Calculations on aniline adsorbed on Ge(100)-(2×1), with one Cl on each dimer atom (coverage 0.78 per nm², intact) with r2SCAN+rVV10 yield a length of the shortest adsorbate-to-surface N-Ge bond of 2.15 angstrom, a shortest H-bond distance r(H···Cl), adsorbate N-H donor of 2.41 angstrom, a maximum change in C–N bond length upon adsorption of 0.055 angstrom, a maximum change in N–H bond length upon adsorption of 0.017 angstrom and a largest C-C bond length change upon adsorption of -0.010 angstrom.